DFT results

Sc6RuSb2 (P-62m); DFT-PBE; net spin moment 0.00 μ_B/atom
Ba3Ag2 (I4/mmm); DFT-r2SCAN; net spin moment 0.00 μ_B/atom
Li2AgB (P-3m1); DFT-r2SCAN; net spin moment 0.00 μ_B/atom
AgAu3S2 (R-3m); r2SCAN+rVV10; net spin moment 0.00 μ_B/atom
Rb3TaO4 (Pnma); DFT-r2SCAN; net spin moment 0.00 μ_B/atom
NaCo2AuO4 (P-6m2); r2SCAN+U; net spin moment 0.00 μ_B/atom
Sn2Sb2Se5 (P-3m1); r2SCAN+rVV10; net spin moment 0.00 μ_B/atom
NaIO2F2 (Cmcm); DFT-r2SCAN; net spin moment 0.00 μ_B/atom